amorphous oxide with a metal composition of In:Ga:Zn = 2:1:3, Zn atom (bonded to 4 O; 3.86 Å from the defect) at an O vacancy holding one H (charge +1; as H on metal; the missing O was bonded to 3 In and 1 Zn; nearest metals In at 2.0 Å, In at 2.1 Å, Zn at 2.5 Å, In at 2.6 Å and Zn at 3.2 Å) by HSE06 on r2SCAN geometries (remark: such values missed their lab check; a learned potential made the glass) → ⁶⁷Zn quadrupole coupling constant (C_Q) 23.0 MHz
Ta2O5 in the amorphous state, reaction Ta-O + CH3OH → Ta-OCH3 + H-O of one molecule with one Ta-O bond, one representative bond, d(Ta–O) = 2.11 Å, forming ∠Ta–O–Ta = 104° and 127°, attacked Ta bound to 6 O, leaving O to 3 Ta by r2SCAN on r2SCAN+rVV10 geometries (remark: not checked against measurements; a learned potential made the glass; other bonds change too; the search is unsure in glasses with a metal; includes a lasting rearrangement of the glass) → relative energy ΔE of the reactant complex (free gas + empty glass = 0) 1.89 eV